compound; symmetry; system; method; remark; result; experiment
VSiSb; P4/nmm; -; DFT (PBEsol); -; lowest optical phonon at the zone centre (negative if imaginary) 128.1 cm⁻¹; -
SnC; P3m1; ε_biax = +2.4% in the (0001) plane; DFT (r2SCAN); without LO-TO splitting; highest zone-center phonon frequency 646 cm-1; -
Sc4Ba3O9; R3; with the lattice vectors of Ba3Y4O9; vdW-DF-C09; -; calculated band gap 3.1 eV; -
TiKO3; C2/m; -; HSEsol+SOC; -; lowest optical phonon at the zone centre (negative if imaginary) 99.44 cm⁻¹; -
reidite (ZrSiO4); I41/a; -; DD-PBE0; -; calculated band gap 6.7 eV; ZrSiO4 (phase not stated): band gap 6.5 eV
Al2InP2Sb; Cm; uniaxial [100] strain of +1.2%; DFT (PBEsol); -; "energy relative to the unstrained cell 1.197 meV/atom; uniaxial stress, positive in tension 1.311 GPa"; -
Ca2BaI4Br2; C2; -; DFT (r2SCAN); -; formation energy -2.2 eV/atom; -
wurtzite MgSe; -; ε_biax = -1.5% in the (10-10) plane; PBEsol+D3(BJ)+SOC; -; calculated smallest direct gap 2.546 eV; unstrained MgSe (zinc blende, F-43m): band gap 4.05 eV (300 K)
InAu; P4/nmm; -; HSEsol; -; calculated band gap 0.0 eV; InAu (phase not stated): band gap 0 eV (a metal, no gap)
ZnRh3; P4/mmm; -; DFT (r2SCAN); -; "density of states within about 0.2 eV of the Fermi level 1.066 states/eV per atom; Drude plasma energy (mean over directions) 5.837 eV; Drude plasma energy (in the basal plane) 6.324 eV; Drude plasma energy (along c) 4.713 eV; resistivity times mean free path, ρλ (mean over directions) 7.086 10⁻¹⁶ Ω m²; resistivity times mean free path, ρλ (in the basal plane) 6.232 10⁻¹⁶ Ω m²"; -
Hf2Si3C5; I-4m2; -; BEEF-vdW; -; density of states within about 0.2 eV of the Fermi level 0.080 states/eV per atom; -
Cu2MgSr; R-3m; -; DFT (r2SCAN); -; formation energy -0.1 eV/atom; -